## HgO3Zn2 (Cc, No. 9)
r²SCAN+rVV10 results
density: 8.00 g/cm³
energy above competing phases: 22 meV/atom
cohesive energy: 3.35 eV/atom

## GeP2Sr5 (P21/c, No. 14)
DFT (r2SCAN) results
density: 3.59 g/cm³
energy above competing phases: 18 meV/atom
cohesive energy: 3.47 eV/atom

## NiFeInO4 (R3m)
r²SCAN+U results
density: 6.20 g/cm³

## As4Ni3Ti2 (Pm, No. 6)
r²SCAN+rVV10 results
density: 7.24 g/cm³
energy above competing phases: 51 meV/atom
cohesive energy: 4.72 eV/atom
states at Fermi level: 0.54 per eV per atom

## CrRuTe3 (P21/m, No. 11)
r²SCAN+rVV10 results
density: 7.65 g/cm³
energy above competing phases: 83 meV/atom
cohesive energy: 3.93 eV/atom
states at Fermi level: 0.31 per eV per atom

## Cu5O4Sc (P21/c, No. 14)
DFT (r2SCAN) results
density: 5.45 g/cm³
energy above competing phases: 68 meV/atom
cohesive energy: 4.77 eV/atom

## Ca3InP4Ru (P2/m, No. 10)
DFT (r2SCAN) results
density: 3.73 g/cm³
energy above competing phases: 137 meV/atom
cohesive energy: 4.11 eV/atom
states at Fermi level: 0.39 per eV per atom

## calcium fluoride (CaF2) (I41/amd, No. 141)
DFT (r2SCAN) results
density: 2.40 g/cm³
energy above competing phases: 115 meV/atom
cohesive energy: 5.41 eV/atom
lab value: CaF2 (Fm-3m): density = 3.18 g/cm³ (natural), cohesive energy = 374 kcal/mol

## La2NiSnS6 (P-1)
r²SCAN+rVV10 results
density: 5.23 g/cm³
energy above competing phases: 46 meV/atom
cohesive energy: 5.04 eV/atom

## Ac2O6PdSi (P21/c, No. 14)
DFT (r2SCAN) results
density: 7.65 g/cm³
cohesive energy: 6.25 eV/atom

## Cl7FeSe (P1, No. 1)
r²SCAN+U+rVV10 results
density: 2.66 g/cm³
energy above competing phases: 19 meV/atom

## AlHfLiPt (P63mc, No. 186)
DFT (r2SCAN) results
density: 10.21 g/cm³
energy above competing phases: 202 meV/atom
cohesive energy: 5.07 eV/atom
states at Fermi level: 0.36 per eV per atom